With HSE06, we obtain for TiGeO4 (Cmmm) a theoretical Eg (direct) of 2.90 eV and a theoretical band gap including spin-orbit coupling of 2.90 eV.